Calculated properties

[SevenNet-0 (machine-learned potential)] Ni₉Y₂Mg [R3m] (remark: without LO-TO splitting): highest zone-center phonon = 312 cm⁻¹
[r²SCAN+D3(BJ)] C₂₆H₁₀N₄Te₄ [P1̄]: density = 2.479 g/cm³, mean distance to the nearest neighbour = 1.272 Å, lattice constant a = 7.778 Å, lattice constant b = 7.931 Å, lattice constant c = 9.828 Å, mean distance from the Te site to its 2 nearest neighbours = 2.082 Å
[r2SCAN meta-GGA] USb₂ [P4/nmm]: formation energy = -0.51 eV per atom; vs experiment: formation enthalpy -176 kJ/mol (298 K)
[DFT-LDA] YGe₂ [I4₁/amd], +1% equibiaxial strain in (001): volume = 20.6 Å³ per atom
[DFT-LDA] IrRu7 [Fm-3m]: density of states within about 0.2 eV of the Fermi level = 0.994 states/eV per atom
[LDA+U] FeLa₂LiO₆ [R3̄] (remark: not the ground state): largest spin moment on one atom = 2.520 μB
[GLLB-SC] AlBN₂ [P4̄m2], -3% equibiaxial strain in (110): calculated smallest direct gap = 4.950 eV
[MACE-MPA-0 (machine-learned potential)] Na₂Ge₂Se₅ [P2₁/c]: lowest optical phonon at the zone centre (negative if imaginary) = 15.39 cm⁻¹
[r2SCAN meta-GGA] Au₃PdMn₂ [Cmmm]: magnetic moment = 0.00 μB per atom
[r2SCAN meta-GGA] Y2In4O9 [Cm], +2% biaxial strain in the (001) plane, other dimensions held: mean distance to the nearest neighbour = 2.182 Å, shortest distance from Y to its first shell of neighbours = 2.197 Å, longest distance from Y to its first shell of neighbours = 2.525 Å
[GGA-PBEsol] MgPd5Al4 [P4/mmm], -1% biaxial strain in the (100) plane: volume = 14.3 Å³ per atom
[r2SCAN meta-GGA] Pb₅Si₄C₃ [Pm], at p = 2 GPa: lattice constant a = 7.251 Å, lattice constant b = 3.886 Å, lattice constant c = 9.519 Å, density = 7.337 g/cm³, mean distance to the nearest neighbour = 2.089 Å, shortest distance from C to its first shell of neighbours = 1.357 Å